Computed values

According to r2SCAN meta-GGA, an excess oxygen atom in a-ZrB₂ (mean over cells, at the most stable site) (remark: a most stable site has a host atom moved to another place, and a lower one may have been missed; a learned potential made the glass) has a distance from O to the nearest host atom of 2.11 Å and a coordination number of O of 4.3.